Computed values

| formula | symmetry | case | theory | net moment [μB/atom] | experimental value |
|---|---|---|---|---|---|
| C4H14F2CoN2O6 | P2_1/c | - | DFT-PBEsol | 0.10 | - |
| DyPtSb | I-4m2 | at a pressure of 3 GPa | PBEsol+SOC | 0.00 | - |
| Cs2KTiF6 | Fm-3m | under biaxial strain of -1.5% in the (111) plane | MS-PBEl | 0.10 | - |
| BiFeO3 | P4mm | - | DSH | 0.00 | BiFeO3 (perovskite): saturation moment per atom 0.01 μB (in a saturating field, 5 K, weak ferromagnetism of canted antiferromagnet, epitaxial film, SQUID magnetometry) |